Calculated properties

According to DD-PBE0 on HSE06 geometries, the V_N–Sc_Ga pair in hexagonal gallium mononitride (charge -1, spin 1, about Cs symmetry, nucleus: Ga with 3 N at 1.99 to 2.01 Å, 2.89 Å from the atom with the most spin, mean of 2 alike) (remark: the ground state is unsure; the isotropic part lacks core polarization) has a gallium-69 contact hyperfine constant of 709 MHz and a ⁶⁹Ga anisotropic hyperfine parameter b (A∥ = a + 2b) of 23.2 MHz.
According to PBEsol on HSE06 geometries, a Na_Ga center in zinc-blende gallium monoarsenide (F-43m) (charge -1, spin 1/2, about C3v symmetry, nucleus: Ga with 4 As at 2.45 to 2.46 Å, 4.2 Å from the atom with the most spin, mean of 3 alike) (remark: the isotropic part lacks core polarization) has a gallium-69 contact hyperfine constant of -5.77 MHz and a ⁶⁹Ga anisotropic hyperfine parameter b (A∥ = a + 2b) of -0.32 MHz.
At the HSE06 level, the Li_Ga–F_O pair in monoclinic gallium sesquioxide (charge 0, spin 1/2, on the Ga site with 4 O at a mean 1.84 Å and the O site with 3 Ga at a mean 1.91 Å, about C1 symmetry, nucleus: Ga with 4 O at 1.82 to 1.86 Å, 3.31 Å from the atom with the most spin) (remark: the isotropic part lacks core polarization) shows a gallium-69 contact hyperfine constant of -14.9 MHz and a ⁶⁹Ga anisotropic hyperfine parameter b (A∥ = a + 2b) of 0.48 MHz.
According to PBEsol on HSE06 geometries, the H_i–Si_Ga pair in zinc-blende gallium monophosphide (F-43m) (charge +1, spin 1/2, about C3v symmetry, nucleus: Ga with 4 P at 2.35 to 2.36 Å, 5.68 Å from the atom with the most spin, mean of 3 alike) (remark: this charge is never the stable one; the isotropic part lacks core polarization) has a gallium-69 contact hyperfine constant of 38.1 MHz and a ⁶⁹Ga anisotropic hyperfine parameter b (A∥ = a + 2b) of 2.26 MHz.
According to HSE06, Mn on Ga's site in InGaZnO4 (P2/m) (Ga and Zn ordered in rows, charge -1, spin 5/2, about Cs symmetry, nucleus: Ga with 5 O at 1.84 to 2.22 Å, 3.33 Å from the atom with the most spin, mean of 2 alike) (remark: the isotropic part lacks core polarization) has a gallium-69 contact hyperfine constant of 8.83 MHz and a ⁶⁹Ga anisotropic hyperfine parameter b (A∥ = a + 2b) of 0.51 MHz.
At the HSE06 level, the Ta_Zr–Ga_Zr pair in m-zirconium(IV) oxide (charge +1, spin 1/2, about C1 symmetry, nucleus: Ga with 6 O at 1.91 to 2.15 Å, part of the defect, 2.15 Å from the atom with the most spin) (remark: a lower, rearranged state exists; the isotropic part lacks core polarization) shows a gallium-69 contact hyperfine constant of -43.2 MHz and a ⁶⁹Ga anisotropic hyperfine parameter b (A∥ = a + 2b) of -0.73 MHz.